According to DFT-PBEsol, cubic Ba4Po3S in Pm-3m has an elastic constant C44 of 11.11 GPa, a Poisson's ratio (Hill average) of 0.263, a longitudinal speed of sound in a polycrystal of 3.017 km/s, a transverse speed of sound in a polycrystal of 1.711 km/s and an elastic Debye temperature of 163.5 K.